First-principles data

| Formula | Space group | Theory | Calculated band-gap energy [eV] |
|---|---|---|---|
| SnH4 | C2/c | DFT-HSE06 | 5.84 |